Calculated properties

## grain-boundary diffusion of N in the fcc Ir Σ5 (001) twist boundary
DFT (PBEsol) results
remark: the same calculation in r2SCAN missed its lab check
Em(N_i) along [310]: 1.76 eV
Em(N_i) along [-130]: 1.76 eV